Q: What does RPBE give for a single W adatom on Cu(100) with Sn in a quarter of its top layer (remark: the same calculation in r2SCAN+rVV10 missed its lab check on metal adatoms; the adatom is metastable, as it's lower once it enters or rearranges the surface; the added element's arrangement is assumed)?
A: The adatom adsorption energy E_ads (gas-phase atom as zero, negative if bound) is -2.670 eV.

Q: What does RPBE give for a single adatom of Mo on the Ru(0001) substrate capped with one pseudomorphic Co layer (remark: the same calculation in r2SCAN+rVV10 missed its lab check on metal adatoms; the adatom is metastable, as it's lower once it enters or rearranges the surface; it's partly embedded in the top layer; the program warned about an electronic state; the added element's arrangement is assumed)?
A: The adatom adsorption energy E_ads (gas-phase atom as zero, negative if bound) is -4.182 eV.

Q: What does PBEsol give for a single W adatom on W(110) with a 3:1 W:Sn mixed surface layer (remark: the same calculation in r2SCAN+rVV10 missed its lab check on metal adatoms; the added element's arrangement is assumed)?
A: The adatom adsorption energy E_ads (gas-phase atom as zero, negative if bound) is -6.694 eV.

Task: estimate the PBEsol result for a single Co adatom on Mo(110) with Al in a quarter of its top layer (remark: the same calculation in r2SCAN+rVV10 missed its lab check on metal adatoms; functionals disagree on its spin; the added element's arrangement is assumed).
Answer: adatom adsorption energy E_ads (gas-phase atom as zero, negative if bound) -5.048 eV